DFT results

Crystal; Space group; Method; Mean atomic volume [Å^3/atom]
CsInSe; Cmcm; HSE06 hybrid DFT; 37